[transition-state theory on rev-vdW-DF2//r2SCAN+rVV10] amorphous SiO2 with 4.1 OH per nm², reaction O-H* + Mo(C6H6)2 → O-Mo(C6H6)(C6H6·H)* at a full inhibitor layer of bis(dimethylamino)dimethylsilane (bound by SiMe2(NMe2)2 + H* → SiC4H12N* + C2H7N; 2.1 per nm²), 1.45 nm² cell, gas at 10 Pa (remark: not checked against measurements; a structure isn't fully relaxed; one patch of a glass that a learned potential made; the product can fall back, so it assumes a further step that takes 1 s; the slab has a lower form; with estimated vibrations): common logarithm of the net per-site reaction rate in s⁻¹ at 150 °C, competition from other reactions ignored = -29.6, common logarithm of the net per-site reaction rate in s⁻¹ at 250 °C, competition from other reactions ignored = -26.7, common logarithm of the net per-site reaction rate in s⁻¹ at 350 °C, competition from other reactions ignored = -24.7